Calculated properties

1. ZnCl/Ni(111): rev-vdW-DF2 shortest adsorbate-to-substrate Zn–Ni bond distance 2.46 Å, adsorbate Zn–Cl bond length 2.11 Å